[GGA-PBEsol] rhombohedral In3GaPSb3 in R3m, no. 160, (11-20)-oriented surface, 8.8 Å thick film: surface energy = 0.44 J/m2